Task: estimate the HSE06+D3(BJ) result for C3H20N4O10 (space group Fmm2, No. 42).
Answer: formation enthalpy -0.9 eV/atom

Task: estimate the PET-OMat-S (machine-learned potential) result for PbNi3 (space group Pm-3m, No. 221).
Answer: volume 14 A^3/atom

Q: What does HSE06+D3(BJ) give for V3TiS5Te3 (space group P3m1, No. 156)?
A: The magnetization M is 0.3 μB per atom.

Task: estimate the revTPSS result for tetragonal rutile vanadium(IV) oxide (-2.25% uniaxial deformation along [110]).
Answer: magnetization M 0.3 μB per atom

Q: What does HSE06 give for Mo6HfP4 (space group P-6m2, No. 187) (under 1.5 GPa pressure)?
A: The calculated E_g is 0.0 eV.

Task: estimate the HSE06 result for KBe4As2P (space group R-3m) (on the lattice of RbBe4As2P).
Answer: calculated E_g 0.8 eV

Task: estimate the PBEsol result for Li5HCl4 (space group I4/mmm, No. 139) (+1% uniaxial deformation along [110]).
Answer: energy difference ΔE with respect to the unstrained lattice 0.185 meV/atom and applied uniaxial stress (σ > 0 for tension) 0.512 GPa

Q: What does PBEsol give for Ag14IrCo (space group Cmmm, No. 65)?
A: The density of electronic states g(E) within roughly 0.4 eV on either side of the Fermi level is 0.518 states/eV per atom, the spin polarization P close to the Fermi level is -34.58 % and the maximum spin magnetic moment on a single atom is 1.770 μ_B.

Task: estimate the EAM (force field) result for AlCu4Co2 (space group R3m, No. 160).
Answer: bulk modulus 105 GPa

Task: estimate the PBEsol result for Al2Co3Mn (space group P4/mmm, No. 123).
Answer: density of electronic states g(E) within roughly 0.2 eV on either side of the Fermi level 0.570 states/eV per atom, spin polarization P close to the Fermi level 77.42 %, Hill shear modulus 115.5 GPa, polycrystalline Young's modulus (Hill) 291.2 GPa, C11 310.3 GPa and C12 144.1 GPa

Q: What does HSE06+D3 give for CS2 (space group Cmce) (-2.4% biaxial strain in the (001) plane, other dimensions held)?
A: The calculated smallest direct gap is 4.184 eV and the 50th-percentile optical transition energy is 5.283 eV.

Q: What does LMBJ give for ZnCdSe2 (space group Pmc21, No. 26)?
A: The hole effective mass (harmonic mean over directions) is 0.511 m₀.

Q: What does HSE06 give for SnSr3Te4 (space group Pmm2, No. 25) (-1% uniaxial deformation along [001])?
A: The calculated E_g is 1.3 eV.

Task: estimate the rVV10 result for Bi2SbGaS6 (space group R3m, No. 160).
Answer: hole effective mass (harmonic mean over directions) 0.804 m₀

Task: estimate the PBEsol result for Ag3Ni5 (space group Pmm2, No. 25).
Answer: volume 13 A^3/atom

Q: What does OFR2 give for RuCoAg2Al6 (space group P3m1) (-2.4% biaxial strain in the (10-10) plane)?
A: The density of electronic states g(E) within roughly 0.2 eV on either side of the Fermi level is 0.354 states/eV per atom.

Task: estimate the PBEsol result for AgCuPd6Ca8 (space group Fmm2, No. 42).
Answer: density of electronic states g(E) within roughly 0.4 eV on either side of the Fermi level 0.375 states/eV per atom

Q: What does HSE06 give for Al4CO4 (aluminium tetraoxycarbide) (space group Cmc21, No. 36) ([010]–[100] shear strain: +2.25%) (remark: doubtful)?
A: The hole effective mass (harmonic mean over directions) is 5.934 m₀.

Q: What does PBEsol give for CrW2TiN2 (space group P4mm, No. 99)?
A: The formation enthalpy is -0.8 eV/atom.

Task: estimate the r2SCAN result for CuCo2NbTi (space group Pmc21, No. 26).
Answer: volume 13 A^3/atom

Q: What does GW (G₀W₀@PBEsol) give for AuCs2Sb (space group Cmcm, No. 63)?
A: The calculated smallest direct gap is 1.955 eV.

Task: estimate the TM result for PtSe2O6F2 (space group P-3, No. 147) (in the unit cell of PtS2O6F2).
Answer: density of electronic states g(E) within roughly 0.4 eV on either side of the Fermi level 0.380 states/eV per atom

Q: What does r2SCAN give for AuBSe2 (space group I-42d, No. 122)?
A: The strong-absorption onset (α = 10 μm⁻¹) is 2.069 eV, the reflectance (589 nm) is 40.30 %, the real refractive index (589 nm) is 4.401, the extinction coefficient k at 589 nm is 0.563, the real refractive index (193 nm) is 2.290 and the extinction coefficient k at 193 nm is 1.675.

Q: What does HSE06 give for K4ThS4 (space group C2/m)?
A: The D_calc is 2.853 g/cm3, the mean NN distance is 2.927 angstrom, the lattice parameter a is 15.07 angstrom, the unit cell dimension b is 4.352 angstrom, the unit-cell parameter c is 10.75 angstrom and the conventional-cell β is 121.4 degrees.

Task: estimate the PBEsol result for IrLaH6 (space group R-3m, No. 166).
Answer: hole effective mass (harmonic mean over directions) 0.424 m₀, Hill shear modulus 48.86 GPa, polycrystalline Young's modulus (Hill) 120.4 GPa, C11 156.3 GPa, C12 40.94 GPa and C13 41.94 GPa

Task: estimate the PBEsol result for Ru2LuBP (space group Cmcm, No. 63).
Answer: volume 14 A^3/atom

Q: What does r2SCAN give for In2Ag2Au7 (space group C2/m, No. 12) (-0.5% uniaxial deformation along [001])?
A: The density of electronic states g(E) within roughly 0.4 eV on either side of the Fermi level is 0.293 states/eV per atom.

Task: estimate the r2SCAN+SOC result for CdPb2S2Se (space group C2/m, No. 12) (remark: doubtful).
Answer: conduction-band effective mass 0.22 m₀

Task: estimate the r2SCAN+D3(BJ) result for TaW3S4Se4 (space group Imm2) (-2.4% biaxial strain in the (010) plane, other dimensions held).
Answer: density of electronic states g(E) within roughly 0.4 eV on either side of the Fermi level 0.304 states/eV per atom, energy difference ΔE with respect to the unstrained lattice 19.79 meV/atom and mean in-plane stress (negative in compression) -6.871 GPa

Q: What does PBEsol give for MgB2O4 (magnesium metaborate) (space group I4/m, No. 87)?
A: The volume is 9 A^3/atom.

Q: What does RPA@r2SCAN give for NbGaF3 (space group Pm-3m)?
A: The formation enthalpy is -1.7 eV/atom.

Q: What does PBEsol give for Ga4SnS7 (space group Pc, No. 7)?
A: The conduction-band effective mass is 0.36 m₀.